DFT results

With r²SCAN+rVV10, we obtain for CsNbN2 (No. 227) a calculated smallest direct band-gap energy E_g,dir of 2.04 eV.